Simulation summary

unsupported 2-cation-layer Hf₀.₅Zr₀.₅O₂ (101) slab cleaved from the tetragonal P42/nmc phase, indexed with a = 3.6 Å, b = 3.6 Å, c = 5.2 Å, alternating Hf/Zr layers, no adsorbates
functional: r²SCAN on r²SCAN+rVV10 geometries
remark: not checked against measurements
γ_surf (mean of both faces): 1.21 J/m^2
excess energy over the monoclinic bulk crystal (space group P21/c): 967.8 meV per cation
energy of the parent bulk crystal relative to the bulk monoclinic (P21/c) phase: 114.1 meV per cation
absolute vacuum-level difference between the two surfaces: 0.04 eV

isolated slab with 6 metal-atom layers built from bulk ferroelectric Pca21 ZrO₂ in the (100) orientation, biaxially strained by +1.5%, bare surfaces, polar axis [001]
functional: PBEsol on r²SCAN+rVV10 geometries
remark: not checked against measurements; it may have no barrier to the lower form; only metastable
γ_surf (mean of both faces, relative to the equally strained crystal): 1.44 J/m^2
relative energy (unstrained monoclinic P21/c bulk taken as zero): 476.1 meV per cation
absolute vacuum-level difference between the two surfaces: 0.00 eV

unsupported 6-cation-layer HfO₂ (110) slab cleaved from the tetragonal P42/nmc phase, ε∥ = -1.5% (biaxial), both faces clean, (hkl) in the 3.6 × 3.6 × 5.2 Å setting
functional: HSE06 on r²SCAN+rVV10 geometries
remark: not checked against measurements; it may have no barrier to the lower form; only metastable
γ_surf (mean of both faces, relative to the equally strained crystal): 1.74 J/m^2
relative energy (unstrained monoclinic P21/c bulk taken as zero): 637.7 meV per cation
absolute vacuum-level difference between the two surfaces: 0.01 eV